tetragonal scheelite BVO, +1.6% (001) biaxial strain by DSH → calculated band gap 4.06 eV
Pd12InSn2 (space group I4/m), fixed Ag12InSn2 cell by r2SCAN → calculated band gap 0.00 eV